## ruthenium nickel silicide RuNiSi (P3m1, no. 156), zinc on the nickel site (ZnNi) (next to 3 Ni, 6 Ru and 5 Si), 1 of 12 replaced
HSE results
remark: doubtful: it includes the strain energy of another functional's geometry
ΔE_sub: 1.2 eV

## P2SbSr4 (I-42d, no. 122), arsenic on the antimony site (AsSb), 1 of 4 replaced
SevenNet-l3i5 (machine-learned potential) results
ΔE_sub: -0.3 eV